Calculated properties

compound  space group  functional  result
YMnAl5  P4/mmm  DFT-r2SCAN  nearest neighbours (Mn–Al) 2.53 Å; nearest neighbours (Al–Al) 2.66 Å; nearest neighbours (Y–Al) 3.01 Å
PtI4  Pbca  r2SCAN+rVV10  nearest neighbours (Pt–I) 2.66 Å